Calculated properties

GGA-PBEsol predicts that orthorhombic Cr$_2$TiMo$_3$V$_6$ (Immm) has a mean atomic volume of 13.4 A^3/atom.